Simulation summary

ωB97M-V/SMD//B3LYP-D4 gives the cleavage of the Ge–H bond in the germanium cluster model Ge(GeH3)F2–H by HF in aqueous solution (3 additional explicit water molecules, 1 M etchant, associative mechanism) (remark: this method missed its lab check) an electronic energy of the entrance-channel complex relative to the separated-reactant asymptote of -23.4 kJ/mol, an electronic energy of the first saddle point (Ge–F bond making with H transfer) relative to the separated-reactant asymptote of -21.9 kJ/mol, a ΔE_elec of the intermediate (adduct) vs. separated reactants of -30.9 kJ/mol, an electronic energy change from the separated reactants to the second transition state, in which the Ge–H bond is cleaved and H is transferred of 74.1 kJ/mol and an electronic energy of the product complex relative to the isolated reactants of -38.7 kJ/mol. ωB97M-V/SMD//B3LYP-D4 gives the aqueous cleavage of the Si-O bond of Si(OH)3-OCH3 (a cluster model of deposited SiO2) by OH⁻ (3 further explicit waters, etchant at 1 mol/L, associative path) (remark: this method missed its lab check) an electronic energy of the entrance-channel complex relative to the separated-reactant asymptote of -91.9 kJ/mol, an electronic energy of the first transition state (Si-O bond formation) relative to the separated reactants of -41.1 kJ/mol, a ΔE_elec of the intermediate (adduct) vs. separated reactants of -76.5 kJ/mol, an electronic energy of TS2 (Si-O bond cleavage) relative to the separated reactants of -46.0 kJ/mol and an electronic energy of the product complex relative to the isolated reactants of -87.5 kJ/mol. ωB97M-V/SMD//B3LYP-D4 gives the aqueous cleavage of the Si-O bond of Si(CH3)(OH)2-OSiH3 (a cluster model of a low-k organosilicate) by HF with H3PO4 (3 further explicit waters, etchant at 1 mol/L, its parts already together, associative path) (remark: this method missed its lab check) an electronic energy of the entrance-channel complex relative to the separated-reactant asymptote of -38.5 kJ/mol, an electronic energy of the first saddle point (Si–F bond making with H transfer) relative to the separated-reactant asymptote of -0.9 kJ/mol, a ΔE_elec of the first intermediate (adduct) vs. separated reactants of -18.4 kJ/mol, an Eel(TS2, H transfer) − Eel(separated reactants) of -12.1 kJ/mol, an electronic energy of the second intermediate (adduct) relative to the isolated reactants of -22.8 kJ/mol and an electronic energy of TS3 (Si-O bond cleavage) relative to the separated reactants of -20.3 kJ/mol. ωB97M-V/SMD//B3LYP-D4 gives Si–O bond cleavage in Si(NH2)3-OSiH3 (silicon oxynitride cluster model) via acid hydrolysis with H3O⁺ in water (3 additional explicit water molecules, 1 M etchant, associative mechanism) (remark: this method missed its lab check) an electronic energy of the entrance-channel complex relative to the separated-reactant asymptote of -82.1 kJ/mol, an electronic energy of the first transition state (Si-O bond formation) relative to the separated reactants of -73.7 kJ/mol, a ΔE_elec of the first intermediate (adduct) vs. separated reactants of -101.1 kJ/mol, a ΔE_elec of transition state TS2 (3-fold H transfer) vs. separated reactants of -83.5 kJ/mol, an electronic energy of the second intermediate (adduct) relative to the isolated reactants of -166.9 kJ/mol and an electronic energy of the third transition state relative to the separated reactants (Si-O forms and 2 H transfers) of -93.4 kJ/mol. ωB97M-V/SMD//B3LYP-D4 predicts that the aqueous cleavage of the Si-O bond of Si(OH)-O at a corner of the prism Si6O9, on the edge between its two triangles, whose other corners bear H (a cluster model of SiO2) by OH⁻ (3 additional explicit water molecules, 1 M etchant, associative mechanism) (remark: this method missed its lab check) has an electronic energy of the entrance-channel complex relative to the separated-reactant asymptote of -101.2 kJ/mol, an electronic energy of the first saddle point (Si–O bond making with H transfer) relative to the separated-reactant asymptote of -38.3 kJ/mol, a ΔE_elec of the intermediate (adduct) vs. separated reactants of -96.0 kJ/mol, an electronic energy of TS2 (Si-O bond cleavage) relative to the separated reactants of -53.3 kJ/mol and an electronic energy of the product complex relative to the isolated reactants of -109.1 kJ/mol. ωB97M-V/SMD//B3LYP-D4 predicts that the HF-aided aqueous reaction of water with the SiO2 model cluster Si(OSiH3)F2-OSiH3 that breaks the Si–O bond (3 additional explicit water molecules, 1 M etchant, associative mechanism) (remark: this method missed its lab check) has an electronic energy of the entrance-channel complex relative to the separated-reactant asymptote of -31.0 kJ/mol, an electronic energy of the first transition state (Si-O bond formation) relative to the separated reactants of -22.7 kJ/mol, a ΔE_elec of the first intermediate (adduct) vs. separated reactants of -32.7 kJ/mol, a ΔE_elec of transition state TS2 (2-fold H transfer) vs. separated reactants of -6.0 kJ/mol, an electronic energy of the second intermediate (adduct) relative to the isolated reactants of -34.4 kJ/mol and an E_elec(TS3, H transfer) − ΣE_elec(isolated reactants) of -12.3 kJ/mol. ωB97M-V/SMD//B3LYP-D4 predicts that the aqueous cleavage of the Si-C bond of Si(OH)3-C2H5 (a cluster model of a low-k film, as made or after a plasma) by OH⁻ (3 further explicit waters, etchant at 1 mol/L, associative path) (remark: this method missed its lab check) has an electronic energy of the entrance-channel complex relative to the separated-reactant asymptote of -74.6 kJ/mol, an electronic energy of the first transition state (Si-O bond formation) relative to the separated reactants of -26.0 kJ/mol, a ΔE_elec of the intermediate (adduct) vs. separated reactants of -47.1 kJ/mol, an electronic energy of TS2 (Si-C bond cleavage and H transfer) relative to the separated reactants of 69.3 kJ/mol and an electronic energy of the product complex relative to the isolated reactants of -168.2 kJ/mol. ωB97M-V/SMD//B3LYP-D4 predicts that the aqueous cleavage of the Si-O bond of Si(CH3)3-OSi(OH)3 (a cluster model of a silylated oxide or low-k film) by F⁻ with NH4⁺ (extra explicit H2O: 3, etchant: 1 mol/L, preassociated, mechanism: associative) (remark: this method missed its lab check) has an electronic energy of the entrance-channel complex relative to the separated-reactant asymptote of -57.6 kJ/mol, an electronic energy of the first transition state (Si-F bond formation) relative to the separated reactants of 5.7 kJ/mol, a ΔE_elec of the intermediate (adduct) vs. separated reactants of -0.2 kJ/mol, an electronic energy of TS2 (Si-O bond cleavage) relative to the separated reactants of 13.1 kJ/mol and an electronic energy of the product complex relative to the isolated reactants of -20.0 kJ/mol. ωB97M-V/SMD//B3LYP-D4 predicts that the aqueous oxidation of the Si-Si bond of Si(SiH3)F2-SiH3 (a cluster model of silicon) by Br2 (3 further explicit waters, etchant at 1 mol/L, one-step oxidation) (remark: this method missed its lab check) has an electronic energy of the entrance-channel complex relative to the separated-reactant asymptote of -43.2 kJ/mol, an electronic energy of the transition state relative to the separated reactants (Si-O forms, Si-Br forms, Si-Si breaks, Br-Br breaks and H transfer) of 14.1 kJ/mol and an electronic energy of the product complex relative to the isolated reactants of -404.6 kJ/mol. ωB97M-V/SMD//B3LYP-D4 predicts that the aqueous cleavage of the Ga-O bond of Ga(OH)2(H2O)-OZn(OH)(H2O)2 (a cluster model of an oxide of In, Ga, Zn or Sn, such as IGZO or ITO) by oxalic acid (3 further explicit waters, etchant at 1 mol/L, a path on which the metal first binds the new group) (remark: this method missed its lab check; includes the metal's uptake of water; the metal may hold too few waters; forms with a further bridge, which can be much lower, were left out) has an electronic energy of the entrance-channel complex relative to the separated-reactant asymptote of -119.5 kJ/mol, an electronic energy of the first intermediate (bond intact, new non-water ligand on the metal) relative to the separated reactants of -128.1 kJ/mol, a ΔEel of INT2 vs. separated reactants (scissile bond intact, new non-aqua ligand on the metal) of -151.5 kJ/mol, an E_elec(TS3, H transfer) − ΣE_elec(isolated reactants) of -121.8 kJ/mol, an electronic energy of the third intermediate relative to the separated reactants (with the bond whole and a new group other than water on the metal) of -123.8 kJ/mol and an electronic energy of the product complex relative to the isolated reactants of -124.2 kJ/mol. ωB97M-V/SMD//B3LYP-D4 predicts that the splitting of the silicon model compound SiH(SiH3)2-SiH3 at the Si-Si bond by the OH⁻ anion in water (3 additional explicit water molecules, 1 M etchant, associative mechanism) (remark: this method missed its lab check) has an electronic energy of the entrance-channel complex relative to the separated-reactant asymptote of -20.1 kJ/mol, an electronic energy of the first transition state (Si-O bond formation) relative to the separated reactants of -20.6 kJ/mol, a ΔE_elec of the first intermediate (adduct) vs. separated reactants of -32.9 kJ/mol, an electronic energy of TS2 (Si–Si bond cleavage) relative to separated reactants of 1.4 kJ/mol, an electronic energy of the post-cleavage intermediate Int2 (new ligand on the central atom) relative to the separated-reactant asymptote of -12.4 kJ/mol and an E_elec(TS3, H transfer) − ΣE_elec(isolated reactants) of -6.8 kJ/mol. ωB97M-V/SMD//B3LYP-D4 predicts that the aqueous oxidation of the Si-Si bond of SiH-Si under the dimer of a nine-atom cage cut from Si(100) and capped with H (a cluster model of silicon) by H2O2 (stepwise oxidation mechanism, 3 additional explicit waters, etchant concentration 1 mol/L) (remark: this method missed its lab check) has an electronic energy of the entrance-channel complex relative to the separated-reactant asymptote of -24.5 kJ/mol, a TS1 electronic energy relative to infinitely separated reactants (Si-O bond forming, 2 H transfers) of 47.9 kJ/mol, an electronic energy of the intermediate relative to the separated reactants (with the bond whole) of 46.0 kJ/mol, an electronic energy of the second transition state relative to the separated reactants (Si-O forms, Si-Si breaks, O-O breaks and 2 H transfers) of 82.4 kJ/mol and an electronic energy of the product complex relative to the isolated reactants of -508.0 kJ/mol. ωB97M-V/SMD//B3LYP-D4 gives the breaking of the Zr-O bond in a cluster model of ZrO2, Zr(OH)3-OZr(OH)3, on reaction with F⁻ in the aqueous phase (3 additional explicit waters, etchant concentration 1 mol/L, via initial coordination of the entering group to the metal) (remark: this method missed its lab check; includes the metal's uptake of water; the metal may hold too few waters; forms with a further bridge, which can be much lower, were left out) an electronic energy of the entrance-channel complex relative to the separated-reactant asymptote of -118.0 kJ/mol, an electronic energy of the first transition state (Zr-F bond formation) relative to the separated reactants of -88.9 kJ/mol, a reaction intermediate electronic energy (bond not yet cleaved, incoming non-water group coordinated to the metal, zero at infinitely separated reactants) of -168.6 kJ/mol, an electronic energy of TS2 (Zr-O bond cleavage) relative to the separated reactants of -115.9 kJ/mol and an electronic energy of the product complex relative to the isolated reactants of -138.6 kJ/mol. ωB97M-V/SMD//B3LYP-D4 predicts that Si–O bond cleavage in Si(OSiH3)F2-OSiH3 (SiO2 cluster model) by two HF molecules in aqueous solution (extra explicit H2O: 3, etchant: 1 mol/L, preassociated, mechanism: associative) (remark: this method missed its lab check) has an electronic energy of the entrance-channel complex relative to the separated-reactant asymptote of -27.7 kJ/mol, an electronic energy of the first transition state (Si-F bond formation) relative to the separated reactants of -27.2 kJ/mol, a ΔE_elec of the first intermediate (adduct) vs. separated reactants of -48.9 kJ/mol, a ΔE_elec of transition state TS2 (2-fold H transfer) vs. separated reactants of -23.8 kJ/mol, an electronic energy of the second intermediate (adduct) relative to the isolated reactants of -27.6 kJ/mol and an electronic energy of TS3 (Si-O bond cleavage) relative to the separated reactants of -22.7 kJ/mol. ωB97M-V/SMD//B3LYP-D4 gives the aqueous cleavage of the Si-H bond of Si-H on the dimer of a nine-atom cage cut from Si(100) and capped with H (a cluster model of silicon) by HF2⁻ (3 additional explicit water molecules, 1 M etchant, associative mechanism) (remark: this method missed its lab check) an electronic energy of the entrance-channel complex relative to the separated-reactant asymptote of -23.9 kJ/mol, an electronic energy of the first transition state (Si-F bond formation) relative to the separated reactants of 30.4 kJ/mol, a ΔE_elec of the intermediate (adduct) vs. separated reactants of 7.1 kJ/mol, an electronic energy change from the separated reactants to the second transition state, in which the Si–H bond is cleaved and H is transferred of 65.0 kJ/mol and an electronic energy of the product complex relative to the isolated reactants of -58.2 kJ/mol. ωB97M-V/SMD//B3LYP-D4 predicts that the aqueous cleavage of the Si-O bond of SiF3-OSi(CH3)3 (a cluster model of a silylated oxide or low-k film) by water (helped by H3PO4) (3 further explicit waters, etchant at 1 mol/L, associative path) (remark: this method missed its lab check) has an electronic energy of the entrance-channel complex relative to the separated-reactant asymptote of -35.2 kJ/mol, an electronic energy of the first transition state (Si-O bond formation) relative to the separated reactants of -24.9 kJ/mol, a ΔE_elec of the first intermediate (adduct) vs. separated reactants of -38.9 kJ/mol, an Eel(TS2, H transfer) − Eel(separated reactants) of -31.2 kJ/mol, an electronic energy of the second intermediate (adduct) relative to the isolated reactants of -34.9 kJ/mol and an E_elec(TS3, H transfer) − ΣE_elec(isolated reactants) of -20.6 kJ/mol. ωB97M-V/SMD//B3LYP-D4 gives the Si-N cleavage reaction in silicon nitride wet etching by aqueous OH⁻ (model cluster Si(NH2)2F-NHSiH3) (3 additional explicit water molecules, 1 M etchant, associative mechanism) (remark: this method missed its lab check) an electronic energy of the entrance-channel complex relative to the separated-reactant asymptote of -34.5 kJ/mol, an electronic energy of the first transition state (Si-O bond formation) relative to the separated reactants of -15.2 kJ/mol, a ΔE_elec of the first intermediate (adduct) vs. separated reactants of -94.3 kJ/mol, an Eel(TS2, H transfer) − Eel(separated reactants) of -48.6 kJ/mol, an electronic energy of the second intermediate (adduct) relative to the isolated reactants of -55.3 kJ/mol and an Eel(TS3, Si–N breaking and H transfer) − Eel(separated reactants) of -52.7 kJ/mol. ωB97M-V/SMD//B3LYP-D4 predicts that the aqueous cleavage of the Ge-Si bond of GeH-Si at a corner of a ten-atom cage cut from silicon and capped with H, as on a (111) face, with Si elsewhere (a cluster model of SiGe) by water (direct reaction in pure water with 3 more waters included explicitly, no intermediate adduct) (remark: this method missed its lab check) has an electronic energy of the entrance-channel complex relative to the separated-reactant asymptote of -24.0 kJ/mol, an electronic energy of the first transition state relative to the separated reactants (Ge-O forms and Ge-Si breaks) of 151.4 kJ/mol, a ΔE_elec(separated reactants → IM, bond cleaved, new group on the centre) of 144.6 kJ/mol, an Eel(TS2, H transfer) − Eel(separated reactants) of 138.8 kJ/mol and an electronic energy of the product complex relative to the isolated reactants of 4.9 kJ/mol. ωB97M-V/SMD//B3LYP-D4 predicts that the aqueous cleavage of the In-N bond of In(OH)2(H2O)-NH2 (a cluster model of InN) by HF (3 further explicit waters, etchant at 1 mol/L, a path on which the metal first binds the new group) (remark: this method missed its lab check; includes the metal's uptake of water; the metal may hold too few waters) has an electronic energy of the entrance-channel complex relative to the separated-reactant asymptote of -99.2 kJ/mol, an electronic energy of the first transition state (In-F bond formation) relative to the separated reactants of -80.3 kJ/mol, a reaction intermediate electronic energy (bond not yet cleaved, incoming non-water group coordinated to the metal, zero at infinitely separated reactants) of -107.8 kJ/mol, an electronic energy of TS2 (In-N bond cleavage) relative to the separated reactants of -57.9 kJ/mol and an electronic energy of the product complex relative to the isolated reactants of -77.9 kJ/mol. ωB97M-V/SMD//B3LYP-D4 gives the aqueous cleavage of the Si-N bond of Si(NH2)3-NHSiH3 (a cluster model of silicon nitride) by OH⁻ with N(CH3)4⁺ (3 further explicit waters, etchant at 1 mol/L, its parts already together, associative path) (remark: this method missed its lab check) an electronic energy of the entrance-channel complex relative to the separated-reactant asymptote of -43.7 kJ/mol, an electronic energy of the first transition state (Si-O bond formation) relative to the separated reactants of 4.6 kJ/mol, a ΔE_elec of the first intermediate (adduct) vs. separated reactants of -48.6 kJ/mol, an Eel(TS2, H transfer) − Eel(separated reactants) of -34.8 kJ/mol, an electronic energy of the second intermediate (adduct) relative to the isolated reactants of -67.9 kJ/mol and an E_elec(TS3, H transfer) − ΣE_elec(isolated reactants) of -8.6 kJ/mol. ωB97M-V/SMD//B3LYP-D4 predicts that the aqueous cleavage of the Si-O bond of SiF3-OSi(OH)3 (a cluster model of SiO2) by HF with acetic acid (3 further explicit waters, etchant at 1 mol/L, its parts already together, associative path) (remark: this method missed its lab check) has an electronic energy of the entrance-channel complex relative to the separated-reactant asymptote of -49.5 kJ/mol, an electronic energy of the first saddle point (Si–F bond making with H transfer) relative to the separated-reactant asymptote of -43.7 kJ/mol, a ΔE_elec of the first intermediate (adduct) vs. separated reactants of -82.9 kJ/mol, an electronic energy of transition state 2, where the silicon–oxygen bond forms, relative to infinitely separated reactants of -63.0 kJ/mol, an electronic energy of the second intermediate (adduct) relative to the isolated reactants of -89.4 kJ/mol and an E_elec(TS3, H transfer) − ΣE_elec(isolated reactants) of -72.9 kJ/mol. ωB97M-V/SMD//B3LYP-D4 predicts that the aqueous cleavage of the Si-N bond of Si(NHSiH3)2(OH)-NHSiH3 (a cluster model of silicon nitride) by NH3 (3 further explicit waters, etchant at 1 mol/L, associative path) (remark: this method missed its lab check) has an electronic energy of the entrance-channel complex relative to the separated-reactant asymptote of -38.8 kJ/mol, an electronic energy of the first transition state (Si-N bond formation) relative to the separated reactants of 21.0 kJ/mol, a ΔE_elec of the intermediate (adduct) vs. separated reactants of 10.7 kJ/mol, an electronic energy of TS2 (Si-N bond cleavage) relative to the separated reactants of 12.4 kJ/mol and an electronic energy of the product complex relative to the isolated reactants of -52.1 kJ/mol. ωB97M-V/SMD//B3LYP-D4 predicts that the aqueous cleavage of the Si-Si bond of SiF-Si at a corner of a ten-atom cage cut from silicon and capped with H, as on a (111) face (a cluster model of silicon) by F⁻ (3 additional explicit water molecules, 1 M etchant, associative mechanism) (remark: this method missed its lab check) has an electronic energy of the entrance-channel complex relative to the separated-reactant asymptote of -28.6 kJ/mol, an electronic energy of the first transition state (Si-F bond formation) relative to the separated reactants of -28.7 kJ/mol, a ΔE_elec of the first intermediate (adduct) vs. separated reactants of -47.1 kJ/mol, an electronic energy of the post-cleavage intermediate Int2 (new ligand on the central atom) relative to the separated-reactant asymptote of -8.7 kJ/mol, an electronic energy of the third intermediate relative to the separated reactants (with the bond broken and a new group on the center) of -10.7 kJ/mol and an electronic energy change from the separated reactants to the fourth transition state (transfer of hydrogen) of 0.2 kJ/mol. ωB97M-V/SMD//B3LYP-D4 predicts that Ga-O bond cleavage by H3PO4 in aqueous solution in Ga(OH)2(H2O)-OZn(OH)(H2O)2 (a cluster model for In, Ga, Zn or Sn oxides such as IGZO or ITO) (3 additional explicit waters, etchant concentration 1 mol/L, via initial coordination of the entering group to the metal) (remark: this method missed its lab check; includes the metal's uptake of water; the metal may hold too few waters; forms with a further bridge, which can be much lower, were left out) has an electronic energy of the entrance-channel complex relative to the separated-reactant asymptote of -134.0 kJ/mol, an electronic energy of the first transition state (Ga-O bond formation) relative to the separated reactants of -103.3 kJ/mol, a reaction intermediate electronic energy (bond not yet cleaved, incoming non-water group coordinated to the metal, zero at infinitely separated reactants) of -132.2 kJ/mol, an electronic energy of TS2 (Ga-O bond cleavage) relative to the separated reactants of -84.6 kJ/mol and an electronic energy of the product complex relative to the isolated reactants of -127.8 kJ/mol.